Computed values

pristine Cu(111) after an uptake of 13.7 O atoms nm⁻², recoil ejection of Cu from the surface, kick along the outward normal to the Cu atom, which has 4 Cu-Cu and 2 Cu-O bonds to the surface and lies 0.93 Å below the highest atom, 0.66 nm² cell at 0 K / r2SCAN molecular dynamics (remark: not checked against measurements) / estimated outward kinetic energy of the ejected Cu atom after a recoil of 7.974 eV: 0.73 eV / estimated outward kinetic energy of the ejected Cu atom after a recoil of 8.915 eV: 2.60 eV
Si, substitutional selenium impurity neighboring a substitutional tin impurity (Se_{Si}–Sn_{Si}), net spin 0 μB at charge +2 and 1 μB at charge +1 / r²SCAN (remark: such values missed their lab check) / FWHM at 0 K of the luminescence from electron capture by a centre of charge +2: 0.06 eV / emission FWHM at 0 K for hole capture in charge state +1: 0.07 eV
reaction Al(CH3CH(CH2)CH3)2* + ZrCpCl3* → Al(CH3CH(CH2)CH3)2Cl* + ZrCpCl2* on Al-terminated D023-ZrAl3(110) / r2SCAN+rVV10//rev-vdW-DF2 (remark: the same calculation in rev-vdW-DF2 missed its lab check; only an estimate, as no saddle converged) / activation energy relative to the separately adsorbed reactants: 0.33 eV
ZrSiO4 (I41/amd), N on O's site, net spin 1 μB at charge 0 and 0 μB at charge -1 / HSE06 + one-dimensional multiphonon theory (remark: from an extrapolated curve; other routes probably dominate; such values missed their lab check badly, and real capture can be far faster) / σp (direct multiphonon, 300 K, q = -1): 2.8e-16 cm² / σp (direct multiphonon, 150 K, q = -1): 2.1e-16 cm² / σp (direct multiphonon, 450 K, q = -1): 5.4e-16 cm² / nonradiative hole capture coefficient at room temperature, direct multiphonon emission, for a centre initially in charge state -1: 1.7e-09 cm³/s / local Arrhenius activation energy of the cross-section for capturing a hole at charge -1, near 300 K: 0.03 eV
BN (F-43m), C on B's site next to C on N's site, charge +1, spin 1/2, about Cs symmetry, nucleus: N with 4 B at 1.53 to 1.58 Å, 2.65 Å from the atom with the most spin / HSE06 / a_iso(¹⁴N): 1.39 MHz / ¹⁴N anisotropic hyperfine constant b (A∥ = a + 2b): 2.16 MHz / ¹⁴N NQCC: 0.40 MHz / quadrupole asymmetry parameter: 0.50 / Voronoi spin population of the atom: 0.031 electrons / local s-channel spin population (PAW-sphere projection): 0.001 electrons
CF3CCHC(CF3)O* → CF3CCHC(CF2)O* + F* on Al/Cu-terminated θ-CuAl2(101) / r2SCAN+rVV10//rev-vdW-DF2 (remark: the same calculation in rev-vdW-DF2 missed its lab check) / Ea from the adsorbed reactant: 0.16 eV
Al(CH3)2Cl adsorbed on the Al-terminated Al3Ta(110) surface pre-covered by 5.7 I nm⁻², 1.4 nm² cell / RPBE//rev-vdW-DF2 (remark: the same calculation in rev-vdW-DF2 missed its lab check on clean surfaces) / ΔE_ads (negative for stable adsorption): -0.01 eV
Ni, migration of the Si_{Ni}–Va_{Ni} pair, path: the lowest for long-range travel / RPBE / diffusion barrier: 0.90 eV
β-Ga2O3 (C2/m), Mg on Ga's site next to interstitial Ga, charge +1, spin 1/2, on the Ga site with 6 O at a mean 2.00 Å, about C1 symmetry, nucleus: O with 3 Ga at 1.85 to 1.97 Å, 2.94 Å from the atom with the most spin / HSE06 (remark: this charge is never the stable one) / isotropic ¹⁷O hyperfine constant A_iso: -85.6 MHz / ¹⁷O dipolar hyperfine coupling T (A∥ = a_iso + 2T): -12.6 MHz / ¹⁷O quadrupolar coupling constant CQ: 5.86 MHz / quadrupole asymmetry parameter: 0.31 / Voronoi spin population of the atom: 0.083 electrons / local s-channel spin population (PAW-sphere projection): 0.010 electrons
amorphous mixed oxide of indium, gallium and zinc in the atomic proportions 5:1:3, O atom (bonded to 2 In and 2 Zn; 3.98 Å from the defect) at interstitial H (charge -1; as a hydroxyl; nearest metals Zn at 2.6 Å, Zn at 2.6 Å, In at 2.6 Å, In at 2.6 Å and Ga at 2.7 Å) / HSE06 on r2SCAN geometries (remark: such values missed their lab check; a learned potential made the glass; metals trap two of the electrons, and in HSE06 such forms are almost never as stable as charge +1; includes a lasting rearrangement of the glass) / ¹⁷O QCC (C_Q): 3.06 MHz
Br-doped wurtzite CdSe (P6₃mc) with Br on 1.39% of the Se sites (2.4×10²⁰ cm⁻³), periodic array of neutral dopants, at the undoped r2SCAN+rVV10 lattice, site symmetry 3m / r²SCAN (remark: not checked against measurements) / average bond length around Br: 2.886 angstrom / smallest first-neighbour distance around bromine: 2.881 angstrom / longest Br nearest-neighbor bond length: 2.903 angstrom / displacement Δr of Br relative to the host lattice site: 0.01 angstrom / mean nearest-neighbour distance at the substitution site in the pristine host: 2.642 angstrom
bare hexagonal La2O3(0001), C atom (bonded to O and 2 C) of intact adsorbed hexafluoroacetylacetone (enol), coverage 0.83 per nm² / PBEsol ΔSCF on r2SCAN+rVV10 geometries (remark: its lab check passed, but had no case like this; a little less sure, as it converged slowly) / BE(C 1s) relative to E_vac of the surface prior to adsorption (single-line experimental calibration): 291.52 eV
amorphous mixed oxide of indium, gallium and zinc in the atomic proportions 1:4:1, Ga atom (bonded to 5 O at 1.84 to 2.22 Å), defect-free, quenched sample 4 / HSE06 on r2SCAN geometries (remark: such values missed their lab check; a learned potential made the glass) / ⁷¹Ga quadrupolar coupling constant C_Q: -6.7 MHz
bilayer of GaSe-type GaInS2 (S-In-Ga-S from the bottom) on PtSe2 in AbC CbbC stacking, sites lettered from the bottom, anions in capitals, strained to a common lattice / HSE06-D3(BJ) on r2SCAN+rVV10 geometries (remark: not checked against measurements; sensitive to the layer spacing, which this method didn't relax) / energy relative to AbC AccA stacking: 137.34 meV per unit cell
GaP, nitrogen-for-phosphorus substitution neighboring a vacant gallium site (N_{P}–Va_{Ga}), charge -1, C3v symmetry, local vibrational mode: the 2nd highest of 2, in a phonon gap / HSE06 at r2SCAN's lattice (remark: its lab check passed, but had no case like this; the cell may be too small) / harmonic mode frequency ω (64-site supercell, Brillouin zone sampled at one point): 306 cm-1
β-Si3N4 (P63/m), interstitial Ir, charge +1, spin 1, about S6 symmetry / PBEsol on HSE06 geometries / total spin population on the Ir atoms: 1.44 electrons / total spin population on the N atoms: 0.53 electrons / total spin population on the Si atoms: 0.02 electrons